Compound	Space group	System	Functional	Result
TaWTi	Amm2	-	EAM (force field)	bulk modulus 179 GPa
Ag1 Ca1 In1 Y1	F4̄3m, no. 216	-	PET-MAD-S 1.6 (machine-learned potential)	longitudinal speed of sound in a polycrystal 3.950 km/s; transverse speed of sound in a polycrystal 2.209 km/s; elastic Debye temperature 248.0 K
P-Ti₃AlC	-	+0.75% uniaxial strain along [110]	WC	density of states within about 0.2 eV of the Fermi level 0.604 states/eV per atom
K4 O6 S1 Se1	P3m1, no. 156	-3% biaxial strain in the (0001) plane	MS0	computed band gap 4.98 eV